{"formula": "BaCuSn2", "sg": "Cmcm", "case": "r2SCAN structure, axes c < a < b", "xc": "PBEsol + Boltzmann transport with a constant relaxation time", "remark": "the same calculation in r2SCAN missed its lab check on Hall coefficients for a constant mean free path; so anisotropic that a polycrystal's value can lie far from the mean", "ordinary RH (B ∥ a, B → 0, 295 K) [×10⁻¹⁰ m³/C]": 7.11, "initial slope dρ_H/dB of the ordinary Hall resistivity for B ∥ b at 295 K (negative if electron-like) [×10⁻¹⁰ m³/C]": 0.663, "low-field ordinary Hall coefficient RH at 295 K for B ∥ c [×10⁻¹⁰ m³/C]": -1.70, "direction-averaged ordinary low-field Hall coefficient RH at 295 K (negative for electrons) [×10⁻¹⁰ m³/C]": 2.02}
{"formula": "gaseous WCl", "case": "name: tungsten monochloride", "xc": "PBE0-D3(BJ)//ωB97X-D3(BJ)", "remark": "not checked against measurements; includes a large, rough spin-orbit shift", "vertical ionization energy [eV]": 8.16, "adiabatic ionization energy [eV]": 7.97, "vertical EA [eV]": 1.32, "adiabatic electron affinity Eea [eV]": 1.35, "VDE (anion) [eV]": 1.42}
{"formula": "H-terminated Si(001)-(2×1)", "case": "gain peak (mostly the scissor of BH2 bonded to two Si) in the infrared difference spectrum (after less before, reacting groups only, field normal to the surface, 20 cm-1 line width) of the step BH3(g) + H* → BH2* + H2(g) (at a surface Si atom), A_cell = 2.4 nm²", "xc": "r2SCAN+rVV10", "remark": "the product may have lower forms", "vibrational frequency in the harmonic approximation [cm-1]": 1070}
{"formula": "WCl6 on the bare RuAl(110) surface", "case": "adsorbed without dissociation, 1.00/nm²", "xc": "rev-vdW-DF2", "remark": "at best metastable, as a reacted form is lower in r2SCAN+rVV10", "minimum Cl-Ru distance between adsorbate Cl and surface Ru [angstrom]": 2.41}
{"formula": "InGaZnO4", "sg": "P2/m, No. 10", "case": "N_i center, cation-ordered cell, minimum-energy defect configuration for every charge state", "xc": "r2SCAN", "remark": "not checked against measurements", "relaxation volume at charge +2, Fermi level at the top of the valence band [Å³]": 17.7, "relaxation volume for q = +2, EF at the CBM [Å³]": 24.0}
{"formula": "the gas-phase reaction cyclo[CH(SiI3)CHCHCHCH] → cyclo[CH(SiI2)CHCHCHCH] + I", "xc": "r2SCAN-D4//PBE0-D3(BJ)", "remark": "not checked against measurements", "heat of reaction, ΔH, at 298 K [kJ mol⁻¹]": 273.0}
{"formula": "formation of the AsH(CF3)⁺/H⁻ ion pair (cation rearranged) in electron collisions with free AsH2(CF3) molecules", "xc": "PBE0-D3(BJ)//ωB97X-D3(BJ)", "remark": "not checked against measurements", "0 K thermochemical limit for the reaction [eV]": 11.33}
{"formula": "amorphous indium gallium zinc oxide with an atomic ratio of In:Ga:Zn = 5:1:6", "case": "O atom (bonded to 1 In and 3 Zn; 3.54 Å from the defect) at interstitial H (charge +1; as a hydroxyl; nearest metals In at 2.6 Å, In at 2.6 Å, In at 2.7 Å, In at 2.8 Å and Zn at 3.5 Å)", "xc": "LAK on r2SCAN geometries", "remark": "such values missed their lab check; a learned potential made the glass; includes a lasting rearrangement of the glass", "C_Q(¹⁷O) [MHz]": -1.22}
{"formula": "gas-phase reaction Ga(NMe2)(OH)2 → Ga(NMe2)(OH) + OH", "xc": "ωB97M(2)//PBE0-D3(BJ)", "remark": "not checked against measurements", "enthalpy of bond dissociation at 298 K [kJ mol⁻¹]": 432.7}
{"formula": "isolated slab with 8 metal-atom layers built from bulk ferroelectric Pca21 Hf0.5Zr0.5O2 in the (110) orientation", "case": "polar axis: c, cation order: alternating Hf/Zr planes, biaxial strain: +3%, adsorbates: none", "xc": "r2SCAN+rVV10", "remark": "not checked against measurements", "mean bond distance from surface O to its 2 nearest-neighbor cations [angstrom]": 2.00, "average Bader charge of 2-fold coordinated surface O [e]": -1.25, "mean bond distance from surface O to its 3 nearest-neighbor cations [angstrom]": 2.14, "average Bader charge of 3-fold coordinated surface O [e]": -1.32}
{"formula": "tetragonal BaTiO3", "sg": "P4mm, No. 99", "case": "Co_Ti center", "xc": "HSE06", "remark": "the perfect host is probably unstable at 0 K", "r_min(Co–O), charge state q = -3 [angstrom]": 2.08, "Co displacement from the ideal lattice site, charge state -3 [angstrom]": 0.08}
{"formula": "monoclinic HfO2", "case": "O_i center, defect charge -2, C1 point symmetry", "xc": "RPBE at r2SCAN's lattice", "average O–Hf bond length over 2 bonds to the defect O [angstrom]": 2.096}
{"formula": "Ta", "sg": "Im-3m, No. 229", "case": "tensile axis [111], superimposed isotropic tension held at 2 GPa, remaining stresses relaxed, with the hydrostatically expanded crystal as the stress and strain reference", "xc": "r2SCAN", "remark": "the structure may change to another form before the highest stress", "transverse strain along [1-10] at 9.4% tensile strain [%]": -3.1, "transverse strain along [1-10] at 10% tensile strain [%]": -3.4, "transverse strain along [1-10] at 12.5% tensile strain [%]": -4.1, "transverse strain along [1-10] at 15% tensile strain [%]": -4.7, "transverse strain along [1-10] at 17.5% tensile strain [%]": -5.2}
{"formula": "α-quartz SiO2(0001) with a surface concentration of geminal silanols of 9.7 × 10¹⁴ cm⁻²", "case": "ordered monolayer of the silanetriol C4H12O3Si (O-H* + R-Si(OH)3 → O-Si(OH)2R* + H2O, R = butyl), 3.25 molecules/nm², 2 per cell", "xc": "r2SCAN+rVV10 on rev-vdW-DF2 geometries", "remark": "not checked against measurements; the silanes aren't cross-linked; includes a rearrangement of the surface", "average reaction energy per adsorbate (uncoated surface and gas as reference, negative = favourable) [eV]": -0.73}
{"formula": "gas-phase dissociative electron attachment e⁻ + GaMeI2 → GaI2⁻ + CH3", "xc": "PBE0-D3(BJ)//ωB97X-D3(BJ)", "remark": "not checked against measurements", "0 K thermochemical limit for the reaction [eV]": -0.20}
{"formula": "CHNH2 adspecies on the Si termination of TaSi2(10-12)", "xc": "r2SCAN+rVV10//rev-vdW-DF2", "remark": "the same calculation in rev-vdW-DF2 missed its lab check; the surface itself rearranges", "reaction energy to form it from the gases CH4, NH3 and H2 [eV]": 0.90}
{"formula": "acac* + N2H4* → Hacac* + NH2NH* on Ru(10-15)", "case": "Hacac: acetylacetone (enol), acac: acetylacetonate", "xc": "optB88-vdW//rev-vdW-DF2", "remark": "not checked against measurements", "reaction energy E_rxn, non-interacting separate adsorbates [eV]": 0.11}
{"formula": "pristine NiSi(010) in the Pnma setting, where b is the smallest lattice parameter", "case": "reaction aniline → C6H6N* + H* (by C-H scission), 1.13 nm² periodic slab, gas held at 10 Pa", "xc": "transition-state theory on rev-vdW-DF2//r2SCAN+rVV10", "remark": "this method missed its lab check on sticking probabilities; the slab has a lower form; with estimated vibrations", "log10 of the rate constant from the adsorbed state in s⁻¹ at 250 °C": 2.5}
{"formula": "bare TiSi2 (001) substrate (C54 phase)", "case": "surface Ti atom (bonded to 8 Si, and to F of the adsorbate; level with the adsorbate-free surface's top heavy atom) beside intact adsorbed hexafluoroacetylacetone (enol), θ = 0.64 nm⁻²", "xc": "r2SCAN on r2SCAN+rVV10 geometries", "remark": "the thin slab distorts; the surface is metastable, as it has a lower form", "net Bader charge of the titanium atom in the ground state [e]": 1.28, "Bader atomic charge q(Ti) in the core-hole final state, hole charge counted [e]": 0.88}
{"formula": "polar orthorhombic (Pca21) ZrO2 with Y on 12.5% of the cation sites and compensating vacancies on 3.12% of the O sites", "case": "stress-free, one quasi-random Zr28Y4O62 cell", "xc": "HSE06", "remark": "not checked against measurements; a more distorted form of the stress-free polar phase is lower", "a [angstrom]": 5.281, "cell length b [angstrom]": 5.098, "lattice constant c [angstrom]": 5.150}
{"formula": "the aqueous cleavage of the Zr-O bond of ZrF3-OZr(OH)3 (a cluster model of ZrO2) by HF2⁻", "case": "3 further explicit waters, etchant at 1 mol/L, a path on which the metal first binds the new group", "xc": "LC-ωPBE-D3(BJ)/SMD//B3LYP-D4", "remark": "this method missed its lab check; includes the metal's uptake of water; the metal may hold too few waters; forms with a further bridge, which can be much lower, were left out", "Gibbs free energy of the third intermediate (bond intact, new non-water ligand on the metal) relative to the separated reactants at 25 °C [kJ mol⁻¹]": -169.6, "ΔG_TS4 relative to the sum of the isolated reactants (Zr-O scission, T = 25 °C) [kJ mol⁻¹]": -118.1, "relative Gibbs energy of the post-reaction complex (25 °C, separated reactants as zero) [kJ mol⁻¹]": -156.3}
{"formula": "a-Al2O3/a-InGaZn4O7 interface with a nearby oxygen vacancy", "case": "1.9 Å into the amorphous Al2O3 from interface 1, total charge +2, reaction: H in the O vacancy + H on a nearby anion → the vacancy + H2", "xc": "HSE06", "remark": "one path at one site in one model; the reactants have a lower arrangement; not checked against measurements", "activation energy of the forward reaction [eV]": 0.61, "total-energy change from initial to final state [eV]": 0.09}
{"formula": "F⁻ formation from gas-phase SnF3(OH)⁻ by neutral loss of SnF2(OH)", "xc": "ωB97M-V//ωB97X-D3(BJ)", "remark": "not checked against measurements", "E_diss at 0 K [eV]": 3.37}
{"formula": "amorphous Ga-Zn-O with Ga:Zn = 5:1", "case": "Zn atom (neighbours O at 1.88, 1.89 and 2.03 Å; nearest metal Ga at 3.02 Å; 3.93 Å from the defect) at an O vacancy (charge +1; the missing O was bonded to 3 Ga; nearest metals Ga at 1.6 Å, Ga at 1.7 Å, Ga at 2.6 Å, Ga at 3.3 Å and Ga at 3.4 Å)", "xc": "r2SCAN", "remark": "a learned potential made the glass; the structure isn't a minimum in HSE06; this form is never the stable one in HSE06", "s-channel spin population in the atom's projector augmented-wave sphere [electrons]": -0.001, "atomic p spin population (PAW sphere) [electrons]": -0.001, "l = 2 spin population in the atom's PAW augmentation sphere [electrons]": 0.005}
{"formula": "gaseous AlF3(NCMe)", "case": "name: (acetonitrile)trifluoroaluminium", "xc": "ωB97X-D3(BJ)", "net atomic charge of aluminum in the Hirshfeld scheme [e]": 0.62, "Hirshfeld charge q(F) per atom [e]": -0.32, "Hirshfeld charge on the acetonitrile ligand [e]": 0.35}
{"formula": "an O vacancy near the interface of SiO2 on 4H-SiC(11-20)", "case": "2.0 Å into the amorphous SiO2 from interface 1, at a site bonded to 2 Si", "xc": "HSE06", "remark": "one site in one model; shallow levels aren't counted; the defect moves or rebonds away from this site; a nearby site is lower; a lower state of another sort isn't counted", "stable charge state at the VBM of 4H-SiC [e]": 2, "q at EF = E_CBM (4H-SiC) [e]": -2}
{"formula": "aqueous cleavage of the Si-Si bond of SiH(OSiH3)2-SiH3 (a cluster model of silicon's native oxide) by F⁻", "case": "3 extra explicit H2O, [etchant] = 1 M, associative pathway", "xc": "B3LYP-D4/C-PCM", "remark": "this method missed its lab check; B3LYP-D4 and ωB97M-V disagree, so the saddle may be misplaced", "free-energy increase ΔG at 25 °C between the two states identified by ωB97M-V as setting the barrier [kJ mol⁻¹]": 85.3}
{"formula": "gas-phase dissociation HfCl2(NMe2)⁺ → HfCl2⁺ + NMe2", "xc": "ωB97M-V//ωB97X-D3(BJ)", "remark": "not checked against measurements", "E_diss at 0 K [eV]": 4.80}
{"formula": "pristine TiN(100)", "case": "tricarbonyl(trimethylenemethane)ruthenium adsorbed on a full inhibitor layer of butylphosphonic acid (bound by BuPO3H2 → PC4H10O3* + ½ H2; 5.6 per nm²), less one molecule per cell,, 1.78 nm² periodic slab, gas held at 10 Pa", "xc": "transition-state theory on rev-vdW-DF2//r2SCAN+rVV10", "remark": "not checked against measurements; with estimated vibrations", "base-10 logarithm of the equilibrium fractional coverage of the intact adsorbate at 250 °C, without reactions": -10.2}
{"formula": "thermal ALD of IrAl on Al/Ir-terminated IrAl(110) from Ir(EtCp)(cod), then AlI3, then H2", "case": "doses: 10 Pa for 2 s then 100 Pa for 10 s then 100 Pa for 10 s, with 5 s purges, cod: 1,5-cyclooctadiene", "xc": "a mean-field microkinetic model on optB88-vdW//rev-vdW-DF2 (worse than guessing on published processes)", "remark": "this model missed its lab check; the model has no sink for the precursor's carbon, so any that stays limits growth; no growth of IrAl; that may be false, as this functional puts deposition too far uphill", "net Al growth per cycle at 100 °C [atoms/nm²]": 0.00, "net Ir growth per cycle at 100 °C [atoms/nm²]": 0.00}
{"formula": "gas-phase dissociation CoCp(CO)2 → CoCp(CO) + CO", "xc": "PBE0-D3(BJ)//ωB97X-D3(BJ)", "remark": "not checked against measurements; the double hybrid and the other functionals disagree", "D_0 [eV]": 1.36}
{"formula": "reaction Co(CH3C(O)CHC(CH2)O)(acac)* → Co(acac)* + CH3C(O)CHC(CH2)O* on Si-terminated CoSi2(111)", "case": "acac: acetylacetonate", "xc": "rev-vdW-DF2", "remark": "this method missed its lab check; the barrier may be too low, as DFT didn't follow the whole path; the barrier may be far too high, as the path may not begin at the reactant's lowest pose", "reaction barrier measured from the adsorbed reactant [eV]": 0.33}